Calculated properties

When the etch step (*NH)2(*O)SiF + HF(g) → (*NH)2SiF2 + *OH (HF breaking the Si-O back bond; NH in place of two of the site's O neighbours) on α-cristobalite SiO2(101) with 4.9 single silanols per nm² (1.63 nm² cell) is calculated with r2SCAN+rVV10, the highest occupied level of the slab (before the step, relative to vacuum) is -7.32 eV, the lowest unoccupied level of the slab (before the step, relative to vacuum) is -1.47 eV and the change in the cell's outward dipole (at the transition state, from the surface before the step) is -0.14 e Å.
When a freestanding (101)-oriented nonpolar Pbcn Hf₀.₅Zr₀.₅O₂ thin film with a thickness of 8 cation layers (4.9 x 5.7 x 5.2 Å reference cell for hkl, interleaved Hf and Zr planes, uncovered surfaces) is calculated with r2SCAN+rVV10 (remark: not checked against measurements; it may have no barrier to the lower form; only metastable), the surface stress along the cell's 5.69 Å edge (positive if tensile) is 4.17 N/m, the surface stress perpendicular to the cell's 5.69 Å edge (positive if tensile) is 4.59 N/m and the magnitude of the shear surface stress along the cell's 5.69 Å edge is 1.57 N/m.
When a Si atom (bonded to 1 H at 1.70 Å and 4 Si at 2.32 to 2.46 Å; bonded to the added H; 7.9 Å into the Si from the interface) at interstitial H (charge -1; 9.0 Å into the Si from the interface) in a stack of SiO₂/Si(001) (biaxial strain: 1.5%, compressive) is calculated with HSE (remark: one small model of the interface), the intrinsic-atomic-orbital (IAO) charge of Si (ground state) is 0.08 e.
When a C atom (bonded to 2 O and C, and to Ni of the surface) of intact adsorbed CF3COOH on clean (110) surface of NiAl (at a coverage of 1.08/nm²) is calculated with r2SCAN ΔSCF on r2SCAN+rVV10 geometries (remark: not checked against measurements), the core-level C 1s binding-energy shift (relative to C bonded to 2 O and C in gaseous CF3COOH, after adding the adsorbate-free surface's work function) is -4.91 eV, the initial-state part of the C 1s shift (relative to C bonded to 2 O and C in gaseous CF3COOH, after adding the adsorbate-free surface's work function) is -0.94 eV and the final-state (screening) part of the C 1s shift (relative to C bonded to 2 O and C in gaseous CF3COOH, after adding the adsorbate-free surface's work function) is -3.97 eV.
When an O atom (bonded to 3 Ga and 1 Zn at 1.92 to 2.03 Å) in amorphous ternary oxide containing gallium and zinc in a mole ratio of 5 to 1 (defect-free, melt-quenched sample 1) is calculated with HSE06 on r2SCAN geometries (remark: such values missed their lab check; a learned potential made the glass), the quadrupole coupling C_Q of ¹⁷O is 1.75 MHz.
When an O atom (bonded to 1 In, 1 Ga and 1 Zn at 1.81 to 2.10 Å) in amorphous-phase InGaZnO₄ (defect-free, melt-quenched sample 3) is calculated with HSE06 on r2SCAN geometries (remark: such values missed their lab check; a learned potential made the glass), the quadrupole coupling C_Q of ¹⁷O is 5.19 MHz.
When a full inhibitor layer of chlorotrimethylsilane (bound by SiMe3Cl + H* → SiC3H9* + HCl) on amorphous HfO₂ with 6.7 OH per 100 Å² of surface (A = 1.19 nm², θ = 2.5 molecules nm⁻²) is calculated with optB88-vdW//r2SCAN+rVV10 (remark: r2SCAN+rVV10 missed its lab check on layers' densities and losses; one patch of a glass that a learned potential made), the mean reaction energy per molecule is -0.32 eV and the reaction energy of putting back the most weakly held molecule is -0.20 eV.
When interstitial N (Nᵢ) in wurtzite gallium(III) nitride (P6₃mc, no. 186) (total magnetic moment 2 μB for q = +1 and 1 μB for q = 0) is calculated with DD-r2SCAN (remark: such barriers missed their lab check, and real ones can be far lower), the classical capture barrier from the configuration-coordinate curves (electron capture at charge +1) is 0.12 eV, the Marcus capture barrier (electron capture at charge +1) is 0.05 eV and the Marcus capture barrier (hole capture at charge 0) is 0.44 eV.
We ran PBEsol (partly with r2SCAN force constants) + T-matrix and Boltzmann transport on B substituting for N (B_{N}) in w-aluminum nitride (defect charge -2, conc. 1E20 cm-3, temp. 300 K, relaxation-time approx., w/o free-carrier scattering) (remark: the same calculation in r2SCAN missed its lab check on dopants that give free carriers; the defect's scattering is probably a little low; the change in the bonds probably reaches beyond the atoms calculated) and found that its phonon frequency (below which 50% of the heat is carried) is 4.2 THz and its phonon mean free path (below which 50% of the heat is carried) is 210 nm.
When held-flat layered hexagonal Ga₀.₇₅Sc₀.₂₅N with O on the anion sublattice (12.5% of sites) and compensating vacancies on the cation sublattice (4.17% of sites) (zero stress, one Ga₃₄Sc₁₂N₄₂O₆ special quasirandom structure (SQS)) is calculated with r²SCAN (remark: not checked against measurements), the lattice constant a is 3.432 Å and the lattice constant c is 4.541 Å.
We ran ωB97M-V//r2SCAN+rVV10 on the reaction Si-H* + AcOH → Si-OAc* + H2 (AcOH = acetic acid) on Si(100)-(2×1) with two H per dimer, one on each dimer atom (1.18 nm² surface unit cell) (remark: r2SCAN+rVV10 missed its lab check on barriers) and found that its activation barrier (from the adsorbed state) is 1.42 eV and its transition-state energy (relative to the separated reactants) is 0.99 eV.
When N on O's site next to a vacancy of Al in α-Al2O3 (R-3c) (charge +4, C1 symmetry, local vibrational mode: the 2nd highest of 3, mainly a stretch of O-N) is calculated with RPBE at r2SCAN's lattice (remark: its lab check passed, but had no case like this), the harmonic wavenumber is 1147 cm-1.
We ran r²SCAN on a Zn atom (bonded to 4 O; 2.47 Å from the defect) at interstitial H (charge +1; as a hydroxyl; nearest metals Zn at 2.5 Å, Zn at 2.5 Å, Zn at 2.5 Å, Ga at 3.2 Å and Ga at 3.2 Å) in amorphous In-Ga-Zn oxide (In:Ga:Zn = 1:2:1) (remark: such values missed their lab check; a learned potential made the glass) and found that its quadrupole coupling C_Q of ⁶⁷Zn is 24.3 MHz and its field-gradient asymmetry η is 0.76.
We ran r2SCAN+rVV10 on the reaction Si-CH3 + NH3 → Si-NH2 + CH4 of one molecule with one Si-CH3 bond in low-k organosilicate glass (SiCOH) with a 1:1 CH3:Si ratio (Si₂₂C₂₂O₃₃H₆₆ supercell) (at the bond with the lowest TS energy found) (remark: barely checked against measurements; the glass is a bond-switching model; probably about 0.2 eV too low, to judge by coupled cluster on molecules; the molecule may have easier ways to react) and found that its activation barrier (from the molecule's lowest state beside the bond) is 1.99 eV.
When the step along [-12-10] (that of faces tilted towards (0001)) on the (10-11) surface of ruthenium metal (P6₃/mmc, no. 194) ((303̄4) vicinal slab, no reconstruction, step height 1 layer, terrace width 15.6 Å, short first interlayer spacing on the terrace, second-lowest-energy step-edge termination (PBEsol), minimum coordination number 7 at Ru, evaluated at the Ru site of coordination number 7 within 3.15 Å) is calculated with GGA-PBEsol, the outward displacement from the bulk site (normal to the vicinal surface) is -0.13 Å, the mean change in its bond lengths from the bulk is -2.3 % and the centre of its occupied d states (relative to the Fermi level) is -2.51 eV.
We ran RPBE//r2SCAN+rVV10 on the etch step *Rh + *Cl → RhCl(g) (the Rh is an adatom, and takes Cl from the terrace) on Rh(111) with 1.0 Cl per nm² on its terrace (0.99 nm² cell) (remark: not checked against measurements; its electronic state is in doubt; r2SCAN+rVV10's magnetism here may be an artefact; the open-shell product is less sure) and found that its reaction energy (to the separated products) is 2.97 eV and its desorption energy of the gaseous product is 3.08 eV.